Computed values

compound  space group  case  functional  remark  result
InFeNP  Pmm2  -  r²SCAN  -  mean density of states in a window of roughly ±0.2 eV centred on E_F 0.439 states/eV per atom
PtPdAuIn intermetallic  Pmm2, No. 25  +1% (001) biaxial strain  GGA-PBE  -  mean density of states in a window of roughly ±0.2 eV centred on E_F 0.300 states/eV per atom; average band velocity magnitude at E_F 8.027 10⁵ m/s; E_strain 2.176 meV/atom; mean in-plane normal stress in the tension-positive convention 1.958 GPa
Lu2In3Al3  Pmm2  -  WC  doubtful  mean density of states in a window of roughly ±0.2 eV centred on E_F 0.375 states/eV per atom
ScInZr2N4 (scandium indium zirconium nitride)  Cmmm, No. 65  -  GGA-PBEsol  -  mean density of states in a window of roughly ±0.2 eV centred on E_F 0.237 states/eV per atom
1T-PtSe2  -  -1.2% (0001) biaxial strain  vdW-DF-C09  -  mean density of states in a window of roughly ±0.2 eV centred on E_F 0.229 states/eV per atom; E_strain 2.945 meV/atom; mean in-plane normal stress in the tension-positive convention -2.003 GPa
Fe5PtNi4 intermetallic  P4/mmm, No. 123  -  GGA-PBEsol  -  mean density of states in a window of roughly ±0.2 eV centred on E_F 0.652 states/eV per atom; electron spin polarization in an energy window around E_F -44.33 %; largest atomic spin magnetic moment 2.639 μ_B
CuSn3O4 (copper tin oxide)  P4mm, No. 99  -  LAK  -  mean density of states in a window of roughly ±0.2 eV centred on E_F 0.191 states/eV per atom
AlCN2  P63/mmc, No. 194  at the lattice parameters of InCN2  optB88-vdW  doubtful  mean density of states in a window of roughly ±0.2 eV centred on E_F 0.246 states/eV per atom
CaPb2Sb2 (calcium lead antimonide)  I4/mmm, No. 139  at 4 gigapascals  GGA-PBE  -  mean density of states in a window of roughly ±0.2 eV centred on E_F 0.440 states/eV per atom
Li2Br3  R-3c  -  r2SCAN+D4  -  mean density of states in a window of roughly ±0.2 eV centred on E_F 1.021 states/eV per atom
HfVMo2N4 (hafnium vanadium molybdenum nitride)  Pmm2, No. 25  -  GGA-PBEsol  -  mean density of states in a window of roughly ±0.2 eV centred on E_F 0.318 states/eV per atom
Sn3Ge5 (tin germanide)  Pm, No. 6  +0.5% (001) biaxial strain  GGA-PBE  -  mean density of states in a window of roughly ±0.2 eV centred on E_F 0.111 states/eV per atom
Sr2TiNbO6 (strontium titanium niobium oxide)  P4/mmm, No. 123  +0.8% (100) biaxial strain  r²SCAN  -  mean density of states in a window of roughly ±0.2 eV centred on E_F 0.208 states/eV per atom
GeTa4C4Sn  P3m1  -  GGA-PBEsol  -  mean density of states in a window of roughly ±0.2 eV centred on E_F 0.300 states/eV per atom
monoclinic CoGe  C2/m  +3% shear strain between [010] and [100]  r²SCAN  -  mean density of states in a window of roughly ±0.2 eV centred on E_F 0.523 states/eV per atom
BiPd intermetallic  P63/mmc, No. 194  -  GGA-PBE  -  mean density of states in a window of roughly ±0.2 eV centred on E_F 0.488 states/eV per atom; average band velocity magnitude at E_F 8.527 10⁵ m/s; total-energy difference E − E_Cmc21 -9.97 meV/atom
HfMnB (hafnium manganese boride)  P-62m, No. 189  -  GGA-PBEsol  -  mean density of states in a window of roughly ±0.2 eV centred on E_F 0.636 states/eV per atom; electron spin polarization in an energy window around E_F -26.17 %; largest atomic spin magnetic moment 1.575 μ_B
WMoN2 (tungsten molybdenum nitride)  Imm2, No. 44  +1% axial strain in the [010] direction  rev-vdW-DF2  -  mean density of states in a window of roughly ±0.2 eV centred on E_F 0.436 states/eV per atom
CoAgAl intermetallic  P3m1, No. 156  -  GGA-PBE  -  mean density of states in a window of roughly ±0.2 eV centred on E_F 0.738 states/eV per atom; average band velocity magnitude at E_F 3.230 10⁵ m/s; electron spin polarization in an energy window around E_F -43.59 %; largest atomic spin magnetic moment 1.047 μ_B
Mn5Co3N2  Pmm2  +3.6% shear strain between [010] and [100]  AM05  doubtful  mean density of states in a window of roughly ±0.2 eV centred on E_F 0.769 states/eV per atom; electron spin polarization in an energy window around E_F 28.87 %; largest atomic spin magnetic moment 3.256 μ_B
In  Fm-3m, No. 225  -  GGA-PBEsol  -  mean density of states in a window of roughly ±0.2 eV centred on E_F 0.481 states/eV per atom
V2O5 (vanadium oxide)  I4/mmm, No. 139  -  optB88-vdW  -  mean density of states in a window of roughly ±0.2 eV centred on E_F 0.314 states/eV per atom
Ti3CN2  I4/mmm  on the lattice of Hf3CN2  DFT-LDA  -  mean density of states in a window of roughly ±0.2 eV centred on E_F 0.441 states/eV per atom
BaSb2 (barium antimonide)  P21/m, No. 11  -1.5% (001) biaxial strain  SCAN  -  mean density of states in a window of roughly ±0.2 eV centred on E_F 0.099 states/eV per atom